Computed values

Q: What does r²SCAN give for an O atom (neighbours Ga at 1.87 Å (which has 4 O), Zn at 2.04 Å (3 O), Zn at 2.06 Å (4 O), In at 2.18 Å (6 O); 2.69 Å from the defect) at interstitial H (charge -1; as H on metal; nearest metals Zn at 1.6 Å, Zn at 2.0 Å, In at 2.7 Å, Ga at 2.8 Å and Zn at 3.1 Å) in a-InGaZnO<sub>4</sub> (cooling rate 270 K/ps) (remark: such values missed their lab check; a learned potential made the glass; usually not the lowest form at this charge; includes a lasting rearrangement of the glass)?
A: The C_Q(¹⁷O) is 3.45 MHz and the quadrupolar asymmetry parameter η<sub>Q</sub> is 0.50.